DFT results

Task: estimate the r²SCAN+rVV10 result for the (211) surface of Au2ZrAl [Fm-3m].
Answer: work function 4.1 eV